First-principles data

formula	space group	system	theory	remark	result
orthorhombic SrEuIr4Ge4	Cmmm, orthorhombic	-	DFT-LDA	-	magnetization M 0.69 Bohr magnetons per atom
orthorhombic Na4AgI5	Immm, orthorhombic	-	GGA-PBEsol	-	K_0 21 GPa
CdHg4Se3Te2	Imm2	-	SOGGA	-	formation energy per atom -0.20 eV per atom
orthorhombic LaYAg2	Amm2, orthorhombic	-	HSE	doubtful: it includes the strain energy of another functional's geometry	formation energy per atom -0.27 eV per atom
orthorhombic InGa3NP2As	Pmm2, orthorhombic	under biaxial strain of -3% in the (001) plane	GGA-PBEsol	without LO-TO splitting	top zone-centre optical mode 561 1/cm
cubic IrAuIn2	Fm-3m, cubic	-	WC	-	mean density of states in a window of roughly ±0.2 eV centred on E_F 0.440 states/eV per atom; avg. Fermi velocity v_F 7.996 10⁵ m/s
orthorhombic WRuIr2	Amm2, orthorhombic	-	HSE	-	mean density of states in a window of roughly ±0.2 eV centred on E_F 0.316 states/eV per atom
rhombohedral MgNi	R-3m, rhombohedral	-	HSE	-	mean density of states in a window of roughly ±0.2 eV centred on E_F 0.492 states/eV per atom
infinite-layer SrCuO2	P4/mmm	+0.8% biaxial strain in the (001) plane	r²SCAN	-	out-of-plane strain normal to (001) -0.418 %
orthorhombic ordered In0.8Ga0.2P0.2As0.8	Imm2, orthorhombic	uniaxial strain ∥ [010]: -2.4%	HISS	-	computed direct band gap 1.029 eV; total energy per atom referenced to zero strain 4.862 meV atom⁻¹; uniaxial stress σ (positive in tension) -2.507 GPa
cubic MgZrIrCu	F-43m, cubic	-	GGA-PBEsol	without LO-TO splitting	top zone-centre optical mode 291 1/cm
ZnVN2	R-3m	-	GGA-PBEsol	-	formation energy per atom -0.46 eV per atom
Ta2B	R3m	-	DFT-LDA	doubtful: it includes the strain energy of another functional's geometry	formation energy per atom -0.28 eV per atom
rhombohedral ordered AlP0.2As0.4Sb0.4	R3m, rhombohedral	-	GGA-PBEsol	-	polycrystalline transverse sound velocity 3.057 km/s; Debye temperature from elastic wave velocities 347.6 K
orthorhombic Hf3VCN3	Pmmm, orthorhombic	-	DFT-LDA	doubtful	mean density of states in a window of roughly ±0.2 eV centred on E_F 0.444 states/eV per atom; highest spin magnetic moment among all atomic sites 1.136 μB
orthorhombic Ti2TaAl3	Pmmm, orthorhombic	-	r²SCAN	-	mean density of states in a window of roughly ±0.2 eV centred on E_F 0.571 states/eV per atom; direction-averaged Drude plasma frequency 4.615 eV; directionally averaged resistivity–mean free path product 11.72 10⁻¹⁶ Ω m²
tetragonal HfSc3Ta4Ga4	I4mm, tetragonal	uniaxially strained by -4.5% along [100], zero transverse strain	r2SCAN+D3(BJ)-ATM	-	mean density of states in a window of roughly ±0.4 eV centred on E_F 0.668 states/eV per atom; total energy per atom referenced to zero strain 37.05 meV atom⁻¹; uniaxial stress σ (positive in tension) -14.50 GPa
orthorhombic BiNbO4	Cmc21, orthorhombic	uniaxial strain ∥ [010]: +1.5%	r2SCAN+D3(BJ)	-	mean high-frequency relative permittivity 5.859; zero-frequency electronic refractive index (directional average) 2.420
orthorhombic ordered In0.25Ga0.75P0.5As0.5	Amm2, orthorhombic	-	HSE	-	computed bandgap energy 1.30 eV
monoclinic Ca4Sn2SeO7	Pm, monoclinic	-	r²SCAN	-	softest optical mode frequency at q = 0 (negative if unstable) 79.05 1/cm
tetragonal LaMo2Ga2C	P4/mmm, tetragonal	-	HSE	without LO-TO splitting	top zone-centre optical mode 606 1/cm
tetragonal ScSbSe	I4/mmm, tetragonal	cell parameters taken from ScAsSe	r²SCAN	-	softest optical mode frequency at q = 0 (negative if unstable) -44.19 1/cm
CsIrTe2	R-3m	-	r²SCAN	-	low-frequency dielectric constant 13.2
monoclinic AlPO4	P21, monoclinic	under biaxial strain of +2.4% in the (001) plane	SOGGA	-	total energy per atom referenced to zero strain 0.673 meV atom⁻¹; mean in-plane normal stress in the tension-positive convention 0.537 GPa
Cu2In	C2/c	+2.4% biaxial strain in the (010) plane, other dimensions held	CHGNet 0.3.0 (machine-learned potential)	-	softest optical mode frequency at q = 0 (negative if unstable) -33.55 1/cm
Ga2TeS	R3m	at 2 GPa	r2SCAN+rVV10	-	cell volume per atom 24.5 Å³/atom
trigonal Ba2TeCl2	P-3m1, trigonal	-	PET-OMat-S (machine-learned potential)	-	formation energy per atom -2.36 eV per atom
tetragonal PbHg4Se2Te3	I-4m2, tetragonal	-	PET-MAD-S 1.6 (machine-learned potential)	-	cell volume per atom 35.3 Å³/atom
Rh2O3(II)-type Ga2O3	-	(010)-plane biaxial strain: +1%, cell clamped out of plane	r²SCAN	-	softest optical mode frequency at q = 0 (negative if unstable) 134.0 1/cm
rhombohedral In6NP4As	R3, rhombohedral	(0001)-plane biaxial strain: +2%, cell clamped out of plane	r²SCAN	without LO-TO splitting	top zone-centre optical mode 429 1/cm
rhombohedral Zr2GaC	R-3m, rhombohedral	-	r²SCAN	-	phonon contribution to the basal-plane electrical resistivity at 300 K 17.60 μΩ cm; phonon-limited resistivity along the c axis at 300 K 54.60 μΩ cm; EPC constant λ 0.363; electron mean free path at 300 K 7.989 nm
MgHgTe2	P-4m2	+0.5% biaxial strain in the (001) plane	PET-OMat-S+D3(BJ) (machine-learned potential)	-	total energy per atom referenced to zero strain 0.159 meV atom⁻¹; mean in-plane normal stress in the tension-positive convention 0.153 GPa